According to MACE-MPA-0 (machine-learned potential), Ti2Mo5(100) [C2/m] (slab thickness = 9.8 Å) has a specific surface energy of 2.62 J/m^2.